| Crystal | Symmetry | Theory | Unit cell dimension a [Å] | b-axis length [Å] | Unit-cell parameter c [Å] |
|---|---|---|---|---|---|
| HfTiV2O8 | Cmm2 | DFT-PBEsol | 6.484 | 6.546 | 5.942 |